Computed values

When substitutional fluorine on the selenium site in Rb2Pd3Se4 (rubidium palladium selenide) (space group Fddd, #70) is calculated with HSE06, the donor level (0/+1) above E_v is 0.79 eV, the donor level (0/+1) below E_c is 0.84 eV, the acceptor level (-1/0) above E_v is 1.57 eV and the acceptor level (-1/0) below E_c is 0.06 eV. We ran r2SCAN with HSE06 band edges on substitutional nitrogen on the oxygen site in SrHg2O2Cl2 (space group P21/c, #14) (4e Wyckoff site, (x, y, z) = (0.33, 0.08, 1.0)) and found that its free-to-bound emission linewidth at 300 K (hole capture in charge state -1) is 0.51 eV.